At the DFT-r2SCAN level, Cr at the bcc Mo Σ17 (530)[001] symmetric tilt grain boundary (ground-state solute position, one solute per 0.87 nm² of boundary) shows a shortest Cr–Mo interatomic distance involving the solute of 2.36 angstrom, a Bader charge of the chromium solute of 0.15 e, a magnetic moment of the Cr solute (Hirshfeld) of 0.00 μ_B and an atomic volume of the Cr solute (Voronoi) of 14.6 Å^3.